crystal; symmetry; theory; result
hexagonal EuGe3; P6_3/mmc; DFT (r2SCAN); "shortest Ge–Ge distance 2.63 Å; minimum Eu–Ge interatomic distance 3.19 Å"
YScPd14; P4/mmm; DFT (r2SCAN); "shortest Pd–Pd distance 2.77 Å; minimum Sc–Pd interatomic distance 2.81 Å; minimum Y–Pd interatomic distance 2.81 Å"
hexagonal Ba7In4; P-6m2; DFT (r2SCAN); "shortest In–In distance 3.10 Å; minimum Ba–In interatomic distance 3.35 Å; shortest Ba–Ba distance 3.94 Å"
rhombohedral Cu2Ti3Sb(PO4)6; R3; r2SCAN+U; "minimum P–O interatomic distance 1.50 Å; minimum Ti–O interatomic distance 1.90 Å; minimum Sb–O interatomic distance 1.95 Å; minimum Cu–O interatomic distance 2.25 Å"
monoclinic RbBaSiO3(OH); P2_1; DFT (r2SCAN); "minimum H–O interatomic distance 1.00 Å; minimum Si–O interatomic distance 1.62 Å; minimum Ba–O interatomic distance 2.62 Å; minimum Rb–O interatomic distance 2.78 Å"
monoclinic KMgCrTe3; P2_1/m; r2SCAN+rVV10; "minimum Mg–Te interatomic distance 2.69 Å; minimum Cr–Te interatomic distance 2.71 Å; minimum K–Te interatomic distance 3.49 Å"
Ba3Co4Si16; I4/mmm; DFT (r2SCAN); "minimum Co–Si interatomic distance 2.29 Å; shortest Si–Si distance 2.44 Å; minimum Ba–Si interatomic distance 3.26 Å"
monoclinic Sc4Mo2Si3C3; C2/c; DFT (r2SCAN); "minimum Mo–C interatomic distance 2.08 Å; minimum Sc–C interatomic distance 2.27 Å; shortest Si–Si distance 2.48 Å"